TiN(100) (clean surface), surface N atom (bonded to 5 Ti, and to Ru of the adsorbate; 0.1 Å below the adsorbate-free surface's top heavy atom) beside intact adsorbed (benzene)(1,3-cyclohexadiene)ruthenium, adsorption density 0.86 nm⁻² / r²SCAN+rVV10 (remark: partly dissociated, with a bond stretched by over 18%) / shortest bond length N-Ti 2.05 Å / longest bond length N-Ti 2.15 Å / bond length N-Ru (to the adsorbate) 2.07 Å